Calculations on Al(C2H5)(EtCp) adsorbed on Al/Ni-terminated NiAl(110) with rev-vdW-DF2 yield a shortest Al–Ni bond length between adsorbate and surface of 2.42 Å, a nearest-neighbor distance from adsorbate Al to surface Al of 2.89 Å, a shortest C–Al bond length between adsorbate and surface of 2.49 Å, a longest Al-C bond length in the adsorbate of 2.34 Å and a r_max(C–C), adsorbate-internal bonds of 1.54 Å.

With rev-vdW-DF2, we obtain for AlMe3 adsorbed on bare Ni(100) (coverage 1.04 per nm², intact) (remark: at best metastable, as a reacted form is lower in r2SCAN+rVV10) a shortest bond from adsorbate Al to surface Ni of 2.33 Å.

With vdW-DF2, we obtain for AlMe3 adsorbed on bare NiSi(010), in the setting Pnma, whose b is the shortest axis (molecular adsorption, coverage 0.89 nm⁻²) (remark: the slab relaxes otherwise than in r2SCAN+rVV10; the thin slab distorts; the surface is metastable, as it has a lower form; at best metastable, as a reacted form is lower in r2SCAN+rVV10) a shortest bond from adsorbate Al to surface Ni of 2.49 Å.

With r²SCAN+rVV10, we obtain for AlMe2Cl adsorbed on bare NiO(100) (coverage 0.73 per nm², intact) (remark: no Hubbard U) a shortest bond from adsorbate Al to surface Ni of 2.62 Å, a shortest bond from adsorbate Cl to surface Ni of 2.45 Å, a shortest bond from adsorbate C to surface Ni of 2.35 Å, a shortest bond from adsorbate Al to surface O of 1.82 Å, a largest-magnitude change in Al-Cl bond length on adsorption (signed) of 0.102 Å and a largest-magnitude change in Al-C bond length on adsorption (signed) of 0.064 Å.